First-principles data

When Cu2SSe (P3m1) (at 10 GPa) is calculated with GGA-PBE, the change in volume is -10.14 %.
We ran GGA-PBEsol on Si5C4Sn (R3m) (at 5 GPa) and found that its change in volume is -4.618 %.
When CoRuSi₂ (P4mm) (at 3 GPa) is calculated with GGA-PBE, the change in volume is -1.465 %.
When ordered AlP₀.₅As₀.₅ (P3m1) (at 2 GPa) is calculated with GGA-PBE, the change in volume is -2.510 %.
When Ga₃B₃N₅As (P3m1) (at 1 GPa) is calculated with r²SCAN+rVV10, the change in volume is -0.773 %.
When BaAgBi (P6₃/mmc) (at 1.5 GPa) is calculated with r²SCAN, the change in volume is -3.773 %.
When WMo3Se5Te3 (P3m1) (at 8 GPa) is calculated with rev-vdW-DF2, the change in volume is -11.04 %.
We ran GGA-PBEsol on Te₃SeO₁₂ (P4/m) (at 2.5 GPa) and found that its change in volume is -1.695 %.
We ran GGA-PBEsol on Bi₂FeAlO₆ (P4/mmm) (at 1.5 GPa) and found that its change in volume is -0.749 %.
We ran GGA-PBEsol on GeAs₂S₂Te₂ (Cm) (at 2 GPa) and found that its change in volume is -6.369 %.
When Mn₃SnN (R-3m) (at 12 GPa) is calculated with GGA-PBE, the change in volume is -11.31 %.
We ran GGA-PBEsol on AlB₅N₆ (R3) (at 4 GPa) and found that its change in volume is -1.164 %.
We ran GGA-PBEsol on ordered Si₁.₅Ge₀.₅C (P3m1) (at 8 GPa) and found that its change in volume is -4.248 %.
When tetragonal hafnium(IV) oxide (at 10 GPa) is calculated with GGA-PBE, the change in volume is -4.854 %.
When Ge₂Ga₂Te₅ (P-3m1) (at 2 GPa) is calculated with rVV10, the change in volume is -4.827 %.
When KBiF₆ (potassium hexafluorobismuthate(V)) (P4₂/mcm) (at 2 GPa) is calculated with GGA-PBEsol, the change in volume is -7.895 %.